## BaSiO3 (P2_12_12_1, No. 19), Cr on the Si site, substituted fraction x = 1/8
r2SCAN results
remark: doubtful: two programs disagree under PBEsol
maximum spin magnetic moment on a single atom: 1.577 μB

## Ca3InN3 (Cmcm, No. 63), neutral N interstitial, 28-atom simulation cell
r2SCAN results
remark: doubtful: the result may have an error that comes from the set-up or the analysis
maximum spin magnetic moment on a single atom: 0.102 μB

## LiLa2FeO6 (R-3, No. 148)
mBEEF results
remark: not the ground state
maximum spin magnetic moment on a single atom: 2.445 μB

## Cu4CrSe4 (I-42m, No. 121)
HSE12 results
maximum spin magnetic moment on a single atom: 3.055 μB